Calculated properties

| compound | space group | system | method | remark | lowest optical phonon at the zone centre (negative if imaginary) [cm⁻¹] |
|---|---|---|---|---|---|
| CuHg$_{2}$GaSe$_{4}$ | Cm, #8 | - | PET-OMAD-S (machine-learned potential) | - | 14.39 |
| EuAu$_{3}$Ga | I4mm, #107 | - | MACE-MPA-0 (machine-learned potential) | doubtful: it relaxed to a cell whose proportions differ from the given one's by over 8% | 22.12 |
| CrWMo$_{2}$C$_{2}$N$_{2}$ | P$\bar{3}$m1, #164 | - | MACE-MPA-0 (machine-learned potential) | - | 54.41 |
| C$_{34}$H$_{42}$N$_{6}$NiS$_{4}$ | P$\bar{1}$, #2 | under 0.5 GPa | r²SCAN+D3(BJ) | - | 33.26 |
| Pb$_{5}$MgSeTe$_{5}$ | P3m1, #156 | - | PET-OMAD-S (machine-learned potential) | - | 26.33 |
| HgPb$_{4}$S$_{3}$Se$_{2}$ | I4/mmm, #139 | - | PET-OMat-S (machine-learned potential) | - | -73.31 |
| carbon disulphide | P4$_{2}$/mnm, #136 | - | PET-MAD-S 1.6+D3(BJ) (machine-learned potential) | doubtful: it relaxed to a cell whose proportions differ from the given one's by over 8% | 55.54 |
| Al$_{6}$AsSb$_{5}$ | Pmm2, #25 | - | DFT (PBEsol) | - | 47.82 |
| Pd$_{4}$NiCuSn$_{2}$ | Pmmm, #47 | - | HISS | - | 80.26 |
| Rb$_{2}$TlAlCl$_{6}$ | P4/mmm, #123 | - | PET-OMat-S (machine-learned potential) | - | -283.5 |
| Cu$_{4}$AgSn | C2/m, #12 | - | PET-MAD-S 1.6 (machine-learned potential) | doubtful: it relaxed to a cell whose proportions differ from the given one's by over 8% | 62.98 |
| LaTi$_{2}$FeO$_{6}$ | R3, #146 | - | PET-OMat-S (machine-learned potential) | - | 93.10 |
| Fe$_{9}$Al$_{2}$Ge | P$\bar{3}$m1, #164 | - | MACE-MPA-0 (machine-learned potential) | - | 110.2 |
| Co$_{8}$Cu | I4/mmm, #139 | - | PET-OMat-S (machine-learned potential) | - | 152.9 |
| Sc$_{3}$ZrNi$_{2}$ | P4/mmm, #123 | - | MACE-MPA-0 (machine-learned potential) | - | 74.72 |
| Hf$_{4}$Si$_{2}$GeZn | P$\bar{6}$m2, #187 | - | PET-MAD-S 1.6 (machine-learned potential) | - | 62.91 |
| Pd$_{6}$AuCu$_{2}$Sn$_{3}$ | Pmmm, #47 | - | r2SCAN meta-GGA | - | 51.69 |
| zinc(II) selenide | P6$_{3}$mc, #186 | uniaxial strain ∥ [11$\bar{2}$0]: -2.4% | r2SCAN meta-GGA | - | 20.86 |
| Mg$_{3}$Pd$_{4}$Pb$_{2}$ | P$\bar{3}$m1, #164 | - | DFT (PBEsol) | - | 37.19 |
| Zr$_{3}$TaIn$_{2}$C$_{2}$ | P3m1, #156 | - | DFT (PBEsol) | - | 59.53 |
| Pt$_{7}$Ni$_{5}$ | Pmm2, #25 | - | MEAM (force field) | - | 72.47 |
| Pb4S2SeTe | P3m1 | - | MACE-MPA-0 (machine-learned potential) | - | 22.06 |
| Zr8W | I4/mmm | - | MACE-MPA-0 (machine-learned potential) | - | -36.00 |
| SnPtSSe3 | Pm | - | MACE-MPA-0+D3(BJ) (machine-learned potential) | - | 78.40 |